DFT results

According to DFT (PBEsol), orthorhombic CoNiGeSi(010) surface [Pmc21, No. 26] (5.8 Å thick layer) has an electronic DOS in a window of about ±0.2 eV centered on the Fermi energy of 0.500 states/eV per atom.
According to PET-OMat-S (machine-learned potential), neutral V_N (site 1 of 5) in trigonal Ga6N5P [P3m1, No. 156] (36-site supercell, all Δμ = 0 relative to the elemental phases) has a defect formation enthalpy ΔHf of 3.09 eV.